Simulation summary

With r²SCAN+rVV10, we obtain for the molybdenum–tungsten anti-site defect pair in W3MoSe8 (P-6m2, No. 187) (charge: 0) a formation energy of a close antisite pair of -0.03 eV.
With r²SCAN, we obtain for a (01-15) slab of V2Fe3Ge2 (R3m, No. 160) (top layer V, then Fe and Ge) a work function Φ of 4.22 eV.
With r²SCAN, we obtain for the (100) surface of CoRh2Se4 (C2/m) (ending in half a plane of Co over 2 Se) a surface energy σ of 0.52 J/m².
With r²SCAN with HSE06 band edges, we obtain for Mg replacing Er in NaErO2 (C2/c, No. 15) (4e site at (0, 0.31, 0.25), most favorable growth conditions for the defect) (remark: further charges may be stable) an energy of formation for net charge +1 with the electron chemical potential at the VBM of 1.40 eV, an energy of formation for net charge 0 with the electron chemical potential at the VBM of 1.26 eV and an energy of formation for net charge -1 with the electron chemical potential at the VBM of 2.44 eV.
Calculations on Se on Al's site in chalcopyrite CuAlSe2 (I-42d) with r²SCAN with HSE06 band edges yield a N_unpaired (q = +1) of 0.00, a N_unpaired (q = 0) of 1, a N_unpaired (q = -1) of 0.00, a N_unpaired (q = -2) of 1 and a N_unpaired (q = -3) of 0.00.
Calculations on the O vacancy in CaAl2O4 (P2_1/m, No. 11) (2e site at (0.64, 0.25, 0.07), most favorable growth conditions for the defect) with r²SCAN with HSE06 band edges (remark: further charges may be stable) yield a defect formation energy at mid-gap of 0.84 eV.
Calculations on S on Se's site in W2SeS3 (Pm) (in the growth that favours it most) with r²SCAN+rVV10 with HSE06 band edges yield an energy of formation for net charge 0 with the electron chemical potential at the VBM of -0.04 eV.
Calculations on F replacing O in litharge (PbO) (defect formation energy minimized over growth conditions) with r²SCAN+rVV10 with HSE06 band edges (remark: further charges may be stable) yield an energy of formation for net charge +1 with the electron chemical potential at the VBM of -1.04 eV and an energy of formation for net charge 0 with the electron chemical potential at the VBM of 0.83 eV.
Calculations on Ru replacing C in Si2(CN2)N2 (Aea2, No. 41) with r²SCAN with HSE06 band edges yield a (−/2−) charge transition level above the VBM of 4.36 eV, a (−/2−) charge transition level below the CBM of 1.41 eV, a (2−/3−) charge transition level above the VBM of 4.97 eV, a (2−/3−) charge transition level below the CBM of 0.80 eV, a (3−/4−) charge transition level above the VBM of 5.46 eV and a (3−/4−) charge transition level below the CBM of 0.31 eV.
With r²SCAN with HSE06 band edges, we obtain for N replacing O in Ge(TeO3)2 (P2_1/c, No. 14) (4e (0.29, 0.15, 0.99)) a N_unpaired (q = +3) of 0.00, a N_unpaired (q = +1) of 0.00, a N_unpaired (q = 0) of 1 and a N_unpaired (q = -1) of 0.00.
Calculations on a (001) slab of EuPdCd (Pnma, No. 62) (top layer Cd, then Pd) with r²SCAN yield a surface energy σ of 0.93 J/m².
Calculations on Sr3WO6 (C2/m, No. 12) with r²SCAN yield a distance to the convex hull of 25 meV/atom, an E_coh per atom of 6.01 eV per atom, a density of 6.06 g/cc and an E_form (SOC) of -2.963 eV per atom.
Calculations on a (1-10) slab of Y3AgO6 (P-1, No. 2) (top layer O, then O and O) with r²SCAN yield an outward displacement of the outermost O atoms relative to the slab centre of -0.01 Å.
Calculations on NbMoS4 (Cmm2) with r²SCAN+rVV10 yield a V/N of 19.0 Å3/atom.
Calculations on K vacancy in K2ZrSi3O9 (P63/m) with r²SCAN with HSE06 band edges (remark: further charges may be stable) yield a (0/−) charge transition level above the VBM of 1.52 eV and a (0/−) charge transition level below the CBM of 5.16 eV.
Calculations on In replacing Sn in HfSnS3 (Pnma, No. 62) with DD-RSH-CAM yield a (+/0) charge transition level above the VBM of 0.70 eV, a (+/0) charge transition level below the CBM of 1.12 eV, a (0/−) charge transition level above the VBM of 0.86 eV and a (0/−) charge transition level below the CBM of 0.96 eV.